formula, space group, theory, result
tetragonal NiGeO2, "P4/nmm, No. 129", r2SCAN+rVV10, density 5.529 g/cm³; mean distance to the nearest neighbour 1.910 Å; lattice constant a 3.607 Å; lattice constant c 7.538 Å; mean distance from the Ni site to its 4 nearest neighbours 1.853 Å
VRuNiSi3, Pmm2, r²SCAN, density 5.764 g/cm³; mean distance to the nearest neighbour 2.356 Å; lattice constant a 3.858 Å; lattice constant b 3.866 Å; lattice constant c 5.696 Å; mean distance from the Ni site to its 8 nearest neighbours 2.360 Å
orthorhombic ZrLuNO2, "Imma, No. 74", r²SCAN, density 7.978 g/cm³; mean distance to the nearest neighbour 2.137 Å; lattice constant a 5.665 Å; lattice constant b 8.216 Å; lattice constant c 5.583 Å; mean distance from the Zr site to its 6 nearest neighbours 2.129 Å
trigonal GeTiS2Te2, "P-3m1, No. 164", r2SCAN+rVV10, density 5.241 g/cm³; mean distance to the nearest neighbour 2.600 Å; lattice constant a 3.565 Å; lattice constant c 12.66 Å; mean distance from the Ti site to its 6 nearest neighbours 2.738 Å